Computed values

Calculations on BaSi7P10 (P1, No. 1) with r2SCAN meta-GGA yield a band edge's slope at 300 K (valence edge at a fixed lattice) of 0.23 meV/K, a band edge's zero point shift (valence edge at a fixed lattice) of 48 meV and a band edge's shift at 300 K (valence edge at a fixed lattice) of 94 meV.
Calculations on germanium (Ge) with r2SCAN meta-GGA yield a band edge's slope at 300 K (valence edge at a fixed lattice) of 0.12 meV/K, a band edge's zero point shift (valence edge at a fixed lattice) of 18 meV and a band edge's shift at 300 K (valence edge at a fixed lattice) of 43 meV.
Calculations on Ba5SrO6 (C2/m, No. 12) with r2SCAN meta-GGA yield a band edge's slope at 300 K (conduction edge at a fixed lattice) of 0.05 meV/K, a band edge's zero point shift (conduction edge at a fixed lattice) of -111 meV and a band edge's shift at 300 K (conduction edge at a fixed lattice) of -77 meV.
With r2SCAN meta-GGA, we obtain for 2H-gallium phosphide a band edge's slope at 300 K (valence edge at a fixed lattice) of 0.12 meV/K, a band edge's zero point shift (valence edge at a fixed lattice) of 26 meV and a band edge's shift at 300 K (valence edge at a fixed lattice) of 50 meV.